{"formula": "α-cristobalite SiO2(101) with 4.9 single silanols per nm²", "case": "band of the O-H stretch of hydrogen-bonded OH bonded to Si (the lower in wavenumber of 2 such; one mode per cell) at the reacting site before the step Sn-O-H* + HfCl4 → Sn-O-HfCl3* + HCl (earlier: SnCl4 binds at O-H and loses Cl as HCl, then H2O replaces the grafted group's Cl with OH, releasing HCl (three times)), 1.6 nm² cell", "xc": "r2SCAN+rVV10", "mean length of the bonds involved in the stretch [Å]": 0.982, "bond-projected interatomic force constant in Cartesian coordinates [eV/Å²]": 39.7, "H···O hydrogen-bond length [Å]": 1.77}